First-principles data

amorphous InGaZnO4 of low density (5.24 g/cm³), O atom (of a hydroxyl; neighbours Zn at 2.03 Å (which has 4 O), Zn at 2.08 Å (4 O), Zn at 2.10 Å (4 O); H at 0.966 Å; 0.97 Å from the defect) at interstitial H (charge +1; as a hydroxyl; nearest metals Zn at 2.7 Å, Zn at 2.7 Å, Zn at 2.7 Å, Zn at 3.5 Å and In at 3.8 Å)
functional: HSE06 on r²SCAN geometries
remark: such values missed their lab check; a learned potential made the glass
¹⁷O QCC (C_Q): -6.44 MHz
η_Q: 0.20

non-crystalline Ga-Zn oxide of metal composition Ga:Zn = 1:1, O atom (bonded to 3 Ga; 3.51 Å from the defect) at interstitial H (charge -1; as H on metal; nearest metals Zn at 1.6 Å, Ga at 2.2 Å, Ga at 2.4 Å, Ga at 2.9 Å and Ga at 3.0 Å)
functional: LAK on r²SCAN geometries
remark: such values missed their lab check; a learned potential made the glass; usually not the lowest form at this charge
¹⁷O QCC (C_Q): 3.94 MHz